DFT results

## (10$\bar{1}$0) slab in vacuum with 6 cation layers cleaved from bulk wurtzite ZnO (space group P6_3mc), 2×1 cell, bare, doped with 1 Ga for Zn and 1 N for O per 34 Å² cell, dopants in the second cation layer
LDA on r2SCAN+rVV10 geometries results
remark: not checked against measurements
solution energy (taking up β-Ga2O3 and NH3 and giving off wurtzite ZnO and H2O): 1.310 eV per Ga
change in the vacuum level difference across the slab relative to the undoped slab (surface closer to the dopants minus surface farther away): -0.14 eV